the gas-phase dissociative electron attachment e⁻ + Ru(EtCp) → Ru + EtCp⁻ / PBE0-D3(BJ)//ωB97X-D3(BJ) (remark: not checked against measurements; an atom's spin-orbit lowering may be too small) / thermochemical threshold energy at 0 K: 1.43 eV
amorphous multicomponent oxide with In, Ga and Zn cations in a mole ratio of 2:1:2, O atom (bonded to 1 In, 1 Ga and 2 Zn; 3.24 Å from the defect) at interstitial H (charge -1; as a hydroxyl; nearest metals Zn at 2.3 Å, Ga at 2.5 Å, Ga at 2.5 Å, Zn at 2.6 Å and Zn at 2.8 Å) / r2SCAN (remark: not checked against measurements; a learned potential made the glass; metals trap two of the electrons, and in HSE06 such forms are almost never as stable as charge +1; without the cell's charged background, about 0.2 eV higher per unit of positive charge; with the core hole its sign may differ) / initial-state O 1s binding-energy shift (relative to its element's mean in the defect-free film): -0.11 eV / initial-state O 1s binding-energy shift (relative to the same atom without the defect): -0.31 eV